DFT results

crystal	space group	case	theory	remark	result
Ir5Ni	P4/mmm	-1% biaxial strain in the (110) plane	PBEsol	-	DOS within ~0.2 eV of E_F 1.024 states/eV per atom; energy difference ΔE with respect to the unstrained lattice 5.176 meV atom⁻¹; average in-plane stress (σ_xx + σ_yy)/2 (tensile > 0) -6.351 GPa
Rh3AsP	I212121, orthorhombic	(100) plane strained biaxially by +1.6%	rev-vdW-DF2	-	DOS within ~0.2 eV of E_F 0.520 states/eV per atom
V2SiO5	I41/amd, tetragonal	-4.5% strain along [001], no Poisson relaxation	MACE-MPA-0 (machine-learned potential)	-	energy difference ΔE with respect to the unstrained lattice 16.31 meV atom⁻¹; uniaxial stress (tension positive) -10.26 GPa
Al2Se2Te	I41md, tetragonal	at a pressure of 8 GPa	HSE06	-	calculated E_g 2.71 eV
Rb6Au4BrCl	I4/mmm, tetragonal	-	HSE06	-	electron band mass 0.38 m_0
Sn2Ge5Si	P3m1, trigonal	-3% uniaxial strain parallel to [0001]	PET-OMat-S (machine-learned potential)	-	lowest optical-branch frequency at the BZ center (negative for an imaginary mode) 35.72 cm⁻¹
Ga2Al3O8 (gallium aluminum oxide)	C2/m, monoclinic	(010) plane strained biaxially by +2%	SevenNet-0 (machine-learned potential)	-	energy difference ΔE with respect to the unstrained lattice 7.453 meV atom⁻¹; average in-plane stress (σ_xx + σ_yy)/2 (tensile > 0) 5.755 GPa
AgMnSe2	I-42d	-	r2SCAN	not the ground state	volume per atom 25.0 Å3/atom
SnGe4C	P3m1, trigonal	-	LDA (VWN)	-	calculated E_g 0.00 eV
TiSiC2	R3m, rhombohedral	(0001) plane strained biaxially by +1%	PBEsol	-	lowest optical-branch frequency at the BZ center (negative for an imaginary mode) 76.75 cm⁻¹
La2PTe	P4/mmm	on the lattice of La2AsTe	WC	-	DOS within ~0.2 eV of E_F 0.403 states/eV per atom; average Fermi velocity 6.491 10⁵ m/s
SrHfPtAs2 (strontium hafnium platinum arsenide)	I-4m2, tetragonal	-	r2SCAN	without LO-TO splitting	highest phonon wavenumber at q = 0 (without LO–TO splitting) 212 cm⁻¹